According to optB88-vdW//rev-vdW-DF2, CH<sub>3</sub>NHC on Co/Si-terminated CoSi<sub>2</sub>(110) (remark: the same calculation in rev-vdW-DF2 missed its lab check) has an energy of formation from CH<sub>4</sub>(g), NH<sub>3</sub>(g) and H<sub>2</sub>(g) of 2.12 eV.
At the DFT-HSE06 level, Al on Zr's site near the interface of amorphous ZrO2 on amorphous Al2O3 (2.7 Å into the amorphous ZrO2 from interface 1, at a site bonded to 8 O, Fermi level at the VBM of amorphous ZrO2, against fcc Al and hcp Zr) (remark: one site in one model; a hybrid's energy for a metal is a doubtful reference; not checked against measurements) shows a defect formation energy E<sub>f</sub> for q = 0 of 4.48 eV.